Calculated properties

With r2SCAN meta-GGA, we obtain for Cs₈ZrMo₆O₂₄ (space group C2/m) a Mo–O nearest-neighbor distance of 1.74 angstrom, a Zr–O nearest-neighbor distance of 2.10 angstrom and a Cs–O nearest-neighbor distance of 2.91 angstrom.

With r2SCAN meta-GGA, we obtain for the Mössbauer signal from 99Ru nuclei in LaCu₃Ru₄O₁₂ (space group Im3̄) a δIS (Ru, rel. to Ru metal) of -0.42 mm/s, an e²qQ for Ru of 0.09 mm/s, a Vzz at the Ru nucleus of 1.18 ×10²¹ V/m² and a Ru quadrupolar asymmetry parameter ηQ of 0.00.

Calculations on Ni₂PdGe₂ (space group Pm) with r2SCAN meta-GGA yield a Ni–Ge nearest-neighbor distance of 2.35 angstrom and a Pd–Ge nearest-neighbor distance of 2.44 angstrom.

With r2SCAN meta-GGA, we obtain for La₂HfN₂Te₂ (space group I4/mmm) a calculated band gap of 0.9 eV.

Calculations on Sc2ZnAl2 (space group P4/mbm) with r2SCAN meta-GGA yield an imaginary part of the interband dielectric function at 3 eV of 9.1 and an imaginary part of the interband dielectric function at 5 eV of 11.

Calculations on Fe₂Pd₅Cu (space group I4/mmm) with r2SCAN meta-GGA yield a net magnetization of 0.0 μB per atom.

Calculations on La₈AgAl₂ (space group Immm) with r2SCAN meta-GGA yield a number of electrons in occupied 3p states per Al atom of 2.0 and an EF-referenced center of mass of the occupied Al 3p partial DOS of -1.42 eV.

Calculations on Cs₂CuScCl₆ (space group Fm3̄m) with r2SCAN+rVV10 yield a Vzz at the Cs nucleus of 0.00 ×10²¹ V/m², a Vzz at the Cu nucleus of 0.00 ×10²¹ V/m², a Vzz at the Sc nucleus of 0.00 ×10²¹ V/m², a Vzz at the Cl nucleus of 8.73 ×10²¹ V/m², a Cl quadrupolar asymmetry parameter ηQ of 0.00 and a Cl quadrupolar coupling constant CQ (absolute value) of 17.2 MHz.

With r2SCAN+rVV10 shifted to the HSE06 gap, we obtain for SrGdCuTeS₂ (space group Cmcm) a calculated absorption onset energy minus bandgap of 0.94 eV, a threshold energy for direct absorption of 10 per micrometer of 3.09 eV, a linear absorption coefficient (direct transitions, 589 nm) of 0.51 per μm and a η_max of an ideal 0.5 μm thick solar cell (direct transitions only) of 12.8 %.

Calculations on CaMnOS (space group Pnma) with r2SCAN meta-GGA yield a mean Ca Bader volume of 12.9 Å^3, a mean Mn Bader volume of 13.1 Å^3, a mean O Bader volume of 16.2 Å^3 and a mean S Bader volume of 30.2 Å^3.

Calculations on PtCuZnAl (space group F-43m) with r2SCAN meta-GGA yield a heat of formation of -0.6 eV/atom.

Calculations on Ba2VS4 (space group P21/m) with r2SCAN+rVV10 yield a density ρ of 3.99 g/cm3.

With r2SCAN meta-GGA, we obtain for Zr₄InBi₂ (space group I4̄2d) a perceptual lightness L* of 73, an a* coordinate in CIELAB color space of 2, a b* coordinate in CIELAB colour space of 1 and a CIE 1976 a,b chroma of 2.

Calculations on BaCaZn₂Si₂ (space group P3̄m1) with r2SCAN meta-GGA yield a wavelength of the reflectance dip of 420 nm and a reflectance at the dip minimum of 36 %.

Calculations on AgSbTe₂ (silver antimony telluride) (space group P4/mmm) with HSE06 hybrid DFT yield a calculated band gap of 0.0 eV. Measurements on AgSbTe2 (rocksalt, Fm-3m) find a band gap of 0.01 eV.

With r2SCAN+rVV10 shifted to the HSE06 gap, we obtain for BiScSe₃ (space group R3m) a calculated absorption onset energy minus bandgap of 0.13 eV, a threshold energy for direct absorption of 10 per micrometer of 2.36 eV, a linear absorption coefficient (direct transitions, 589 nm) of 4.1 per μm and a η_max of an ideal 0.5 μm thick solar cell (direct transitions only) of 26.1 %.

With r2SCAN+U, we obtain for Mn₂₃FeO₃₂ (space group P1̄) a valence band edge splitting ΔEv between spin channels of 0.24 eV and a conduction band edge splitting ΔEc between spin channels of 0.03 eV.

With r2SCAN+rVV10, we obtain for Bi₃Te₂Se (space group P3̄m1) a cell volume per atom of 33 Å^3/atom.

With r2SCAN meta-GGA, we obtain for Ti₂CoIr₂PdAl₂ (space group P4̄m2) a largest magnetic moment from the spin density integrated over an atomic sphere of 1.58 μB.

With r2SCAN meta-GGA, we obtain for Ni2IrSi (space group P4/mmm) a cell volume per atom of 12 Å^3/atom.

Calculations on Rb₃BrCl₆ (space group Pbam) with r2SCAN+rVV10 yield a ⟨q_Bader⟩(Rb) of 0.87 e, a ⟨q_Bader⟩(Br) of 0.64 e and a ⟨q_Bader⟩(Cl) of -0.54 e.

With r2SCAN meta-GGA, we obtain for NiCuZnGa (space group F4̄3m) an imaginary part of the interband dielectric function at 0.5 eV of 8.8, an imaginary part of the interband dielectric function at 0.75 eV of 3.4, an imaginary part of the interband dielectric function at 1 eV of 2.5, an imaginary part of the interband dielectric function at 1.25 eV of 1.7, an imaginary part of the interband dielectric function at 1.5 eV of 2.5 and an imaginary part of the interband dielectric function at 2 eV of 5.4.

Calculations on SrRuIrP2 (space group I-4m2) with r2SCAN meta-GGA yield a perceptual lightness L* of 71, an a* coordinate in CIELAB color space of 1, a b* coordinate in CIELAB colour space of 7 and a CIE 1976 a,b chroma of 7.

Calculations on Sm₃SbO₃ (space group C2/m) with r2SCAN meta-GGA yield a mh* (∥ b) of 0.12 m₀, a hole effective mass mh* at 12° from the (100) normal of 3.6 m₀ and a m* of holes at 12° from the c-axis of 5.3 m₀.